First-principles data

According to optB88-vdW//rev-vdW-DF2, CO adsorbed on Mo(110) (A = 1.12 nm²) has a mean adsorption energy per adsorbate (negative if bound) (12.5 per nm²) of -1.67 eV and a mean adsorption energy per adsorbate (negative if bound) (14.3 per nm²) of -1.59 eV.

According to optB88-vdW//rev-vdW-DF2, CH3 adsorbed on Ru(10-11) (A = 0.93 nm²) has a mean adsorption energy per adsorbate (negative if bound) (10.8 per nm²) of -1.81 eV.

At the rev-vdW-DF2 level, NH3/IrAl(110), Al/Ir-terminated surface (A = 1.02 nm²) (remark: not checked against measurements; at best metastable in rev-vdW-DF2) shows a mean adsorption energy per adsorbate (negative if bound) (7.8 per nm²) of -0.37 eV.

According to RPBE//rev-vdW-DF2, an adlayer of AlCl on Pt(111) (1.29 nm² cell) (remark: not checked against measurements) has a mean adsorption energy per adsorbate (negative if bound) (0.8 per nm²) of -3.39 eV, a mean adsorption energy per adsorbate (negative if bound) (3.1 per nm²) of -3.34 eV, a mean adsorption energy per adsorbate (negative if bound) (4.7 per nm²) of -3.29 eV, a mean adsorption energy per adsorbate (negative if bound) (6.2 per nm²) of -3.18 eV, a mean adsorption energy per adsorbate (negative if bound) (7.8 per nm²) of -3.08 eV and a mean adsorption energy per adsorbate (negative if bound) (10.9 per nm²) of -2.48 eV.

According to optB88-vdW//rev-vdW-DF2, a layer of surface-bound NO on a (110) slab of tetragonal MoSi2 terminated by both Mo and Si atoms (A = 1.25 nm²) (remark: not checked against measurements; the surface itself rearranges) has a mean adsorption energy per adsorbate (negative if bound) (12.0 per nm²) of -1.72 eV.

At the optB88-vdW//rev-vdW-DF2 level, an adsorbed 1,5-COD layer on Rh(111) (1.57 nm² cell, cod: 1,5-cyclooctadiene) (remark: not checked against measurements) shows a mean adsorption energy per adsorbate (negative if bound) (0.6 per nm²) of -2.04 eV, a mean adsorption energy per adsorbate (negative if bound) (1.3 per nm²) of -1.96 eV, a mean adsorption energy per adsorbate (negative if bound) (1.9 per nm²) of -1.91 eV, a mean adsorption energy per adsorbate (negative if bound) (2.5 per nm²) of -1.76 eV and a mean adsorption energy per adsorbate (negative if bound) (3.2 per nm²) of -1.71 eV.

According to rev-vdW-DF2, AlF/CoAl(110), Al/Co-terminated surface (A = 0.91 nm²) (remark: not checked against measurements) has a mean adsorption energy per adsorbate (negative if bound) (13.2 per nm²) of -2.36 eV.

At the r2SCAN+rVV10//rev-vdW-DF2 level, an adlayer of CO on Ni-terminated δ-Ni2Si(100) (axes b < a < c) (1.05 nm² cell) (remark: not checked against measurements) shows a mean adsorption energy per adsorbate (negative if bound) (1.0 per nm²) of -2.01 eV, a mean adsorption energy per adsorbate (negative if bound) (3.8 per nm²) of -2.06 eV, a mean adsorption energy per adsorbate (negative if bound) (5.7 per nm²) of -1.89 eV, a mean adsorption energy per adsorbate (negative if bound) (7.6 per nm²) of -1.82 eV, a mean adsorption energy per adsorbate (negative if bound) (8.6 per nm²) of -1.66 eV and a mean adsorption energy per adsorbate (negative if bound) (9.6 per nm²) of -1.53 eV.

At the optB88-vdW//rev-vdW-DF2 level, the NH3(ads) layer on ScSi(010) (Sc/Si-term., c < a < b) (A = 1.16 nm²) (remark: not checked against measurements) shows a mean adsorption energy per adsorbate (negative if bound) (0.9 per nm²) of -1.05 eV and a mean adsorption energy per adsorbate (negative if bound) (3.4 per nm²) of -1.01 eV.

At the rev-vdW-DF2 level, an adlayer of AlCl on Al-terminated θ-CuAl2(001) (1.46 nm² cell) (remark: not checked against measurements; at best metastable in rev-vdW-DF2) shows a mean adsorption energy per adsorbate (negative if bound) (10.9 per nm²) of -1.58 eV.

According to RPBE//rev-vdW-DF2, γ-TiAl(110) (Al termination) with a C6H6 adlayer (A = 1.83 nm²) (remark: not checked against measurements; at best metastable in rev-vdW-DF2; a forced packing, past saturation; the program warned about an electronic state) has a mean adsorption energy per adsorbate (negative if bound) (4.4 per nm²) of 2.69 eV.

At the optB88-vdW//rev-vdW-DF2 level, an adsorbed layer of NO on Si-terminated Mo3Si(110) (A = 1.35 nm²) (remark: not checked against measurements; at best metastable in rev-vdW-DF2; a forced packing, past saturation) shows a mean adsorption energy per adsorbate (negative if bound) (17.7 per nm²) of -1.10 eV.

According to RPBE//rev-vdW-DF2, a C6H8 (1,3-cyclohexadiene) adlayer on Ir(211) (1.82 nm² cell, chd: 1,3-cyclohexadiene) (remark: not checked against measurements) has a mean adsorption energy per adsorbate (negative if bound) (3.8 per nm²) of -0.02 eV.

According to rev-vdW-DF2, an adlayer of CH3 on Co/Si-terminated CoSi2(110) (1.21 nm² cell) (remark: not checked against measurements) has a mean adsorption energy per adsorbate (negative if bound) (0.8 per nm²) of -2.29 eV, a mean adsorption energy per adsorbate (negative if bound) (3.3 per nm²) of -2.26 eV, a mean adsorption energy per adsorbate (negative if bound) (4.9 per nm²) of -2.26 eV, a mean adsorption energy per adsorbate (negative if bound) (6.6 per nm²) of -2.18 eV, a mean adsorption energy per adsorbate (negative if bound) (8.2 per nm²) of -2.09 eV and a mean adsorption energy per adsorbate (negative if bound) (9.9 per nm²) of -1.97 eV.

According to RPBE//rev-vdW-DF2, an adlayer of C6H6 on Al-terminated Al3Ti(110) (1.87 nm² cell) (remark: not checked against measurements; at best metastable in rev-vdW-DF2; a forced packing, past saturation) has a mean adsorption energy per adsorbate (negative if bound) (4.3 per nm²) of 2.42 eV.

According to RPBE//rev-vdW-DF2, CH3-covered Si-terminated IrSi(011) (cell axes b < a < c) (A = 1.57 nm²) (remark: not checked against measurements) has a mean adsorption energy per adsorbate (negative if bound) (0.6 per nm²) of -2.30 eV, a mean adsorption energy per adsorbate (negative if bound) (2.5 per nm²) of -2.31 eV, a mean adsorption energy per adsorbate (negative if bound) (5.1 per nm²) of -2.25 eV, a mean adsorption energy per adsorbate (negative if bound) (6.4 per nm²) of -2.01 eV, a mean adsorption energy per adsorbate (negative if bound) (7.6 per nm²) of -1.81 eV and a mean adsorption energy per adsorbate (negative if bound) (8.9 per nm²) of -1.63 eV.

At the r2SCAN+rVV10//rev-vdW-DF2 level, an adlayer of CO on Hf/N-terminated HfN(100) (1.03 nm² cell) (remark: not checked against measurements) shows a mean adsorption energy per adsorbate (negative if bound) (1.0 per nm²) of -1.40 eV, a mean adsorption energy per adsorbate (negative if bound) (3.9 per nm²) of -1.27 eV, a mean adsorption energy per adsorbate (negative if bound) (5.8 per nm²) of -1.26 eV, a mean adsorption energy per adsorbate (negative if bound) (7.8 per nm²) of -1.25 eV, a mean adsorption energy per adsorbate (negative if bound) (9.7 per nm²) of -1.24 eV and a mean adsorption energy per adsorbate (negative if bound) (10.7 per nm²) of -1.16 eV.

At the optB88-vdW//rev-vdW-DF2 level, a layer of CH3 adsorbed on the silicon-terminated (210) face of HfSi (indexed with b < c < a) (A = 1.07 nm²) (remark: not checked against measurements; at best metastable in rev-vdW-DF2; a forced packing, past saturation) shows a mean adsorption energy per adsorbate (negative if bound) (13.1 per nm²) of -1.12 eV.

At the rev-vdW-DF2 level, an adsorbed layer of NO on Si-terminated TaSi2(10-12) (A = 1.53 nm²) (remark: not checked against measurements; the surface itself rearranges) shows a mean adsorption energy per adsorbate (negative if bound) (0.7 per nm²) of -2.94 eV, a mean adsorption energy per adsorbate (negative if bound) (2.6 per nm²) of -2.78 eV, a mean adsorption energy per adsorbate (negative if bound) (3.9 per nm²) of -2.67 eV and a mean adsorption energy per adsorbate (negative if bound) (7.9 per nm²) of -2.42 eV.

At the RPBE//rev-vdW-DF2 level, the CO adlayer on the Mo/N-terminated β-Mo2N(001) surface (A = 1.08 nm²) (remark: not checked against measurements; a forced packing, past saturation) shows a mean adsorption energy per adsorbate (negative if bound) (15.7 per nm²) of -0.23 eV.

At the rev-vdW-DF2 level, CO adlayer on the Ru/Si-terminated RuSi(110) surface (CsCl structure) (A = 0.97 nm²) (remark: not checked against measurements; a forced packing, past saturation) shows a mean adsorption energy per adsorbate (negative if bound) (13.4 per nm²) of -0.83 eV and a mean adsorption energy per adsorbate (negative if bound) (14.4 per nm²) of -0.67 eV.

At the RPBE//rev-vdW-DF2 level, CO/NiAl(110), Al/Ni-terminated surface (A = 0.94 nm²) (remark: not checked against measurements; a forced packing, past saturation) shows a mean adsorption energy per adsorbate (negative if bound) (14.9 per nm²) of 0.03 eV and a mean adsorption energy per adsorbate (negative if bound) (17.0 per nm²) of 0.35 eV.

According to rev-vdW-DF2, PF3/RuAl(110), Al/Ru-terminated surface (A = 1.01 nm²) (remark: not checked against measurements; a forced packing, past saturation) has a mean adsorption energy per adsorbate (negative if bound) (6.9 per nm²) of -1.19 eV.

According to r2SCAN+rVV10//rev-vdW-DF2, NO/RhAl(110), Al/Rh-terminated surface (A = 1.01 nm²) (remark: not checked against measurements; at best metastable in rev-vdW-DF2) has a mean adsorption energy per adsorbate (negative if bound) (15.8 per nm²) of -1.04 eV.